Simulation summary

| Crystal | Space group | Case | Theory | Result |
|---|---|---|---|---|
| TiSi | #65 | - | BLYP | density of states within about 0.4 eV of the Fermi level 0.604 states/eV per atom |
| Al$_{2}$CaCGe | #156 | - | PBEsol | density of states within about 0.4 eV of the Fermi level 0.188 states/eV per atom |
| TiSSe | - | ultrathin sheet | rev-vdW-DF2 | density of states within about 0.4 eV of the Fermi level 0.244 states/eV per atom |
| MoWN$_{2}$ | #156 | Mo-site Ti (TiMo) (site 2 of 2), 1-in-8 replacement | PBEsol | density of states within about 0.4 eV of the Fermi level 0.375 states/eV per atom |
| Re$_{2}$Nb$_{2}$TaSc | #44 | Nb-site Zr (ZrNb), x_Zr = 8.33% | PBE | density of states within about 0.4 eV of the Fermi level 0.558 states/eV per atom |
| Ge | #206 | substitutional Si (SiGe), 1-in-32 replacement | GFN1-xTB (tight binding) | density of states within about 0.4 eV of the Fermi level 0.213 states/eV per atom |
| Zr3VN4 | Cmmm | - | r²SCAN | density of states within about 0.4 eV of the Fermi level 0.279 states/eV per atom; spin polarisation near the Fermi level -0.52 %; largest spin moment on one atom 1.677 μB |
| B2 FeCo | - | neutral vacant Fe site (VFe), 32-atom supercell | PBEsol | density of states within about 0.4 eV of the Fermi level 0.632 states/eV per atom; spin polarisation near the Fermi level -44.01 %; net spin moment of the cell 68.05 μB; largest spin moment on one atom 2.751 μB |